Calculations on methoxytrimethylsilane adsorbed on amorphous SiO2 surface with an OH density of 4.1 nm⁻² (1.45 nm² periodic slab model) with transition-state theory on ωB97M-V//r2SCAN+rVV10 (remark: not checked against measurements; one patch of a glass that a learned potential made; the slab has a lower form) yield a Arrhenius activation energy of molecular desorption (250 °C) of 0.98 eV, a log10 of the rate constant of molecular desorption in s⁻¹ (150 °C) of 6.5, a log10 of the rate constant of molecular desorption in s⁻¹ (250 °C) of 8.8, a log10 of the rate constant of molecular desorption in s⁻¹ (350 °C) of 10.3 and a log10 of the rate constant of molecular desorption in s⁻¹ (450 °C) of 11.3.